{"compound": "Mo3 S8 W1", "system": "two-dimensional (2D) nanosheet, in-plane ε_xx = ε_yy = +0.8%", "method": "GFN1-xTB (tight binding)", "strain energy [meV atom⁻¹]": 1.409, "mean normal membrane stress (tension positive) [N/m]": 0.899}